Computed values

Compound, System, Method, Remark, "Overall ESR hyperfine broadening from In, Ga and H nuclei (standard deviation σ) [mT]", "Square root of the second central moment of the full EPR spectrum due to In, Ga and H hyperfine interactions without the nucleus contributing most [mT]", Normalized participation ratio of the spin density (~170-atom cell)
"a-InGaZnO4 (low density, 4.75 g/cc)", "interstitial H (charge 0; as H on metal; nearest metals In at 1.8 Å, Ga at 3.0 Å, Ga at 3.6 Å, Zn at 3.6 Å and Zn at 4.3 Å)", LAK on r2SCAN geometries, not checked against measurements; a learned potential made the glass; the structure isn't a minimum in HSE06; this form is never the stable one in HSE06, 93.4, 17.5, 0.029